First-principles data

Co2AgAl (P4/mmm)
functional: PBEsol+DMFT
long-time d-shell moment in the paramagnet (maximum over sites): 0.885 Bohr magnetons
max. d-shell μ_inst: 1.568 Bohr magnetons
ratio of the quasiparticle effective mass to the band mass: 2.704

NaTaF6 (Fm-3m), +3% biaxial strain in the (111) plane
functional: HSE
theoretical minimum direct band gap: 8.579 eV
energy relative to the unstrained structure: 1.770 meV per atom
direction-averaged in-plane stress σ_ip (positive for tension): 0.650 GPa

PtTaF6 (C2/m), -3.6% biaxial strain in the (100) plane
functional: TASK
density of states N(E) averaged over approximately E_F ± 0.2 eV: 0.505 states/eV per atom

NaAgBaFeV2O8 (P3m1)
functional: HSE
theoretical minimum direct band gap: 2.789 eV

Sn5SSe8Te (P3m1)
functional: rev-vdW-DF2
density of states N(E) averaged over approximately E_F ± 0.4 eV: 0.186 states/eV per atom

CdGePBi (I2_12_12_1)
functional: PET-OMat-S (machine-learned potential)
min. optical phonon freq. at Γ (imag. as negative): 32.25 cm^-1

SrBr2 (R-3m)
functional: HSE06+D3
B_0: 11 GPa

NaCu4S4 (P-3m1)
functional: r²SCAN
density of states N(E) averaged over approximately E_F ± 0.2 eV: 0.251 states/eV per atom

Pt2Cu3Al5 (P4/mmm)
functional: mBEEF
density of states N(E) averaged over approximately E_F ± 0.2 eV: 0.256 states/eV per atom

TlHF2 (R-3m)
functional: N12
hole effective mass m_h* harmonically averaged over directions: 3.497 m0
G_Hill: 4.24 GPa
Young's modulus (Voigt–Reuss–Hill average): 11.94 GPa
elastic constant C11: 27.31 GPa
elastic constant C12: 15.68 GPa

Ti3Co5Al4 (Pmm2)
functional: r²SCAN
total magnetic moment per atom: 0.19 μB per atom

Y6ScGaN8 (P2/m)
functional: r²SCAN
theoretical electronic band gap: 0.76 eV

ScInS2 (R3m)
functional: vdW-DF2
average volume per atom: 25.0 Å³/atom

WIrO4 (Cmmm), +1% biaxial strain in the (100) plane, other dimensions held
functional: r²SCAN
density of states N(E) averaged over approximately E_F ± 0.2 eV: 0.243 states/eV per atom
energy relative to the unstrained structure: 4.314 meV per atom
direction-averaged in-plane stress σ_ip (positive for tension): 6.547 GPa

Ti6CoPt (I4/mmm)
functional: r2SCAN+SOC
density of states N(E) averaged over approximately E_F ± 0.2 eV: 1.165 states/eV per atom

TiAs2O6F2 (P-3m1)
functional: HSE06+D3
theoretical minimum direct band gap: 4.285 eV
hole effective mass m_h* harmonically averaged over directions: 2.026 m0